At the r2SCAN+rVV10 level, LiMg6CoTa4O18 [P3] shows a magnetic moment of 0.0 μ_B/atom. At the r2SCAN+rVV10 level, BeC2N4Sr [Pnma, no. 62] shows a magnetic moment of 0.0 μ_B/atom. At the r2SCAN+rVV10 level, Ac2AgSbSe5 [Pnma] shows a magnetic moment of 0.0 μ_B/atom. At the r2SCAN+rVV10 level, BiCs3Te3 [P2_13, no. 198] shows a magnetic moment of 0.0 μ_B/atom. According to r2SCAN+rVV10, Sr2AgO3 [Cmcm] has a magnetic moment of 0.0 μ_B/atom. At the r2SCAN level, Cs2Cu3F12Sn [P2_1/c, no. 14] shows a magnetic moment of 0.0 μ_B/atom. At the r2SCAN level, SbTeTl2 [Fm-3m, no. 225] shows a magnetic moment of 0.0 μ_B/atom. At the r2SCAN level, CaRhIr [Cmcm] shows a magnetic moment of 0.0 μ_B/atom. According to r2SCAN+rVV10, Fe2SSe3 [P2_1, no. 4] has a magnetic moment of 0.0 μ_B/atom. According to r2SCAN, Ga2Zr [Cmmm, no. 65] has a magnetic moment of 0.0 μ_B/atom. At the r2SCAN level, HfNbB4 [P6/mmm] shows a magnetic moment of 0.0 μ_B/atom. According to r2SCAN, Ga2N4ZnZr [Pc, no. 7] has a magnetic moment of 0.0 μ_B/atom. At the r2SCAN+U level, Au2CoFeO4 [R-3m, no. 166] shows a magnetic moment of 0.0 μ_B/atom. At the r2SCAN level, MgCN2 (magnesium carbodiimide) [R-3m, no. 166] shows a magnetic moment of 0.0 μ_B/atom. According to r2SCAN+rVV10, Cu6Mn13Al5Te24 [C222] has a magnetic moment of 0.1 μ_B/atom. At the r2SCAN level, Ca4N8NbTa3 [P2/m, no. 10] shows a magnetic moment of 0.0 μ_B/atom. At the r2SCAN+U level, AuCuO2Tl2 [F222, no. 22] shows a magnetic moment of 0.0 μ_B/atom. According to r2SCAN, MgAl3B8 [P6/mmm] has a magnetic moment of 0.0 μ_B/atom. At the LDA level, TaF3 [Pm-3m] (remark: the magnetic order is undecided) shows a magnetic moment of 0.0 μ_B/atom. At the r2SCAN+rVV10 level, Ga2Te5 [C2/m] shows a magnetic moment of 0.0 μ_B/atom. At the r2SCAN level, AuGdO3 [Pbcm, no. 57] shows a magnetic moment of 0.0 μ_B/atom. According to r2SCAN, Ba3PtS2 [I4/mmm, no. 139] has a magnetic moment of 0.0 μ_B/atom. At the r2SCAN+U level, Co4NbO7Tl [P6_3mc, no. 186] shows a magnetic moment of 0.0 μ_B/atom. According to r2SCAN, NaN3 (sodium azide) [Pa-3, no. 205] has a magnetic moment of 0.0 μ_B/atom. At the r2SCAN+rVV10 level, (NO)(AsF6) (nitrosyl hexafluoroarsenate) [R3, no. 146] shows a magnetic moment of 0.0 μ_B/atom. According to r2SCAN, LiRhGeO4 [Imma] has a magnetic moment of 0.0 μ_B/atom. At the r2SCAN level, InSr2 [Pnma, no. 62] shows a magnetic moment of 0.0 μ_B/atom. According to r2SCAN, BNiRe [Pnma, no. 62] has a magnetic moment of 0.0 μ_B/atom. At the r2SCAN+U level, MnO4Pd [P2/m, no. 10] shows a magnetic moment of 0.0 μ_B/atom. According to r2SCAN+U+rVV10, MnZrF6 [R-3] has a magnetic moment of 0.0 μ_B/atom. At the r2SCAN level, AsKTi [P4/nmm, no. 129] shows a magnetic moment of 0.0 μ_B/atom. According to r2SCAN, OsRe2Ru [P-6m2, no. 187] has a magnetic moment of 0.0 μ_B/atom.